Computed values

carbon as an interstitial impurity at the asymmetric 35.4° Σ27 boundary (1 -4 1)∥(-11 -4 5) of bcc tungsten, position 2 in the MLIP stability order of 77 sites (most stable = 1), coverage of 0.78 solute atoms per nm² / DFT-r2SCAN / shortest C-W contact 2.06 Å / Bader charge of the C solute -1.72 e / V_Vor of solute C 10.1 Å^3